Calculated properties

formula  space group  system  functional  remark  result
ScNi4Ag  F-43m, #216  keeping the NdNi4Ag lattice  OFR2  -  density of states within about 0.2 eV of the Fermi energy 1.175 states/eV per atom
BaPdZn2Si  I4mm, #107  -  SCAN+rVV10  -  density of states within about 0.2 eV of the Fermi energy 0.427 states/eV per atom
iron monoboride  P-6m2, #187  +1.5% equibiaxial strain in (11-20)  SCAN  -  density of states within about 0.2 eV of the Fermi energy 0.407 states/eV per atom; average Fermi velocity 3.890 10⁵ m/s; energy relative to the unstrained structure 7.209 meV/atom; avg. in-plane stress (+ = tension) 9.377 GPa
BaPt2In2  I4/mmm, #139  P = 3 GPa  r2SCAN+SOC  -  density of states within about 0.2 eV of the Fermi energy 0.556 states/eV per atom
Nb5Zn  P-62m  on the lattice of Zr5Zn  optB86b-vdW  -  density of states within about 0.2 eV of the Fermi energy 1.481 states/eV per atom
AgCuZn4  P4/mmm  -  rMGGAC  -  density of states within about 0.2 eV of the Fermi energy 0.338 states/eV per atom
SrPtGe3  I4mm, #107  -  r2SCAN-L  -  density of states within about 0.2 eV of the Fermi energy 0.345 states/eV per atom
Nb4CN3  Pm, #6  -  rVV10  -  density of states within about 0.2 eV of the Fermi energy 0.487 states/eV per atom
CaCuZnAl  R3m, #160  -  MS2  -  density of states within about 0.2 eV of the Fermi energy 0.410 states/eV per atom; average Fermi velocity 6.906 10⁵ m/s
ordered MoS0.5SeTe0.5  P3m1, #156  keeping the Hf2SSe2Te lattice  r2SCAN+rVV10  -  density of states within about 0.2 eV of the Fermi energy 0.667 states/eV per atom; DOS spin polarization near E_F 97.90 %; maximum spin magnetic moment on a single atom 1.947 μ_B
CoCu4In  F-43m  -  GAM  not the ground state  density of states within about 0.2 eV of the Fermi energy 1.131 states/eV per atom; DOS spin polarization near E_F -62.93 %; maximum spin magnetic moment on a single atom 1.800 μ_B
PdNiIn  P4/nmm  on the lattice of PdNiGe  r2SCAN-L  -  density of states within about 0.2 eV of the Fermi energy 0.523 states/eV per atom